Simulation summary

Q: What does RPBE//rev-vdW-DF2 give for the reaction CH3OH* → CH3O* + H* on Ir(111) precovered with 1.9 hfac per nm² (1.61 nm² cell, hfac: hexafluoroacetylacetonate) (remark: not checked against measurements)?
A: The reaction energy for separately adsorbed reactants and products is 0.23 eV.